[DFT-r2SCAN] Ac2 Br2 S1 Se1 [P-4m2]: directionally averaged hole effective mass (harmonic mean) = 0.842 m₀
[SCAN] Al2 Cs2 P2 S1 [C2/m]: directionally averaged hole effective mass (harmonic mean) = 0.666 m₀
[optB88-vdW] P2 Ru3 Ti2 [R3m]: directionally averaged hole effective mass (harmonic mean) = 0.363 m₀
[DFT-PBEsol] Ca2 O3 Zn1 [Immm] (remark: doubtful: two programs disagree under PBEsol): directionally averaged hole effective mass (harmonic mean) = 1.343 m₀